Calculated properties

| Formula | System | Functional | Remark | Result |
|---|---|---|---|---|
| hydroxylated (-111) surface of monoclinic HfO2 with 2.3 terminal OH/nm² and 2.3 bridging OH/nm² | band of the skeletal bend at Mo bonded to four F and three O (mixed with the Mo-F stretch of F bonded to Hf and Mo; skeletal bend at Hf bonded to two F and six O; one mode per cell) at the reacting site after the step O-MoF5* + H2O → O-MoF4(OH)* + HF (earlier: MoF6 binds at O-H and loses F as HF), A_cell = 1.3 nm² | r2SCAN+rVV10 | such values missed their lab check in r2SCAN+rVV10; other bonds also changed, which the equation doesn't show; the product may have lower forms; less sure, as it couples to atoms that were held | vibrational frequency in the harmonic approximation 358 1/cm; harmonic band position after H → D exchange 356 1/cm |
| hydroxylated α-cristobalite SiO2(101) (single silanols, 4.9 OH/nm²) | band of the O-H stretch of OH bonded to Si (one mode per cell) at the reacting site before the step Sn-O-H* + HfCl4 → Sn-O-HfCl3* + HCl (earlier: SnCl4 binds at O-H and loses Cl as HCl, then H2O replaces the grafted group's Cl with OH, releasing HCl (three times)), A_cell = 1.6 nm² | GGA-PBEsol | such values missed their lab check in r2SCAN+rVV10 | vibrational frequency in the harmonic approximation 3688 1/cm |
| Ru(0001), with a quarter layer of O in hcp hollows (2×2) | band of the Zn-C stretch of CH2 bonded to C and Zn (one mode per cell) at the reacting site after the step ZnEt2 → ZnEt* + Et*, A_cell = 1.0 nm² | rev-vdW-DF2 | such values missed their lab check in r2SCAN+rVV10; the product may have lower forms | vibrational frequency in the harmonic approximation 509 1/cm |